First-principles data

formula, system, functional, remark, "energy of the transition state less that on the clean surface, both relative to the gas [eV]"
the reaction CH3CH2I* → CH2CH2I* + H* on Mo(110) precovered with 10.7 F per nm², 1.12 nm² cell, RPBE//rev-vdW-DF2, "the layer has a lower arrangement that the search missed; the barrier may be too high, as the path starts above the reactants' lowest state; the layer rearranges into a higher form than its reference, and a lower one may exist; the clean surface's value is doubtful", 1.64
the reaction HCOOH* → HCOO* + H* on Ru(0001) precovered with 2.5 acac per nm², "1.59 nm² cell, acac: acetylacetonate", rev-vdW-DF2, this method missed its lab check on clean surfaces' barriers; the clean surface's cell may differ in width, 0.19
"bond-breaking step BH3* → BH2* + H* on boron-precovered iridium (111), 21.3 B nm⁻²", periodic surface cell of 1.03 square nanometres, optB88-vdW//rev-vdW-DF2, "the same calculation in rev-vdW-DF2 missed its lab check on clean surfaces' barriers; the surface itself rearranges; the layer rearranges into a higher form than its reference, and a lower one may exist; the search may have missed a lower arrangement of the layer; the clean surface's value is doubtful", 0.71